First-principles data

AgAu3In4Sn4 (space group P-43m) by PBEsol => energy of mixing ΔE_mix (reference states: AgInSn and AuInSn, both in space group F-43m) 1.495 meV atom⁻¹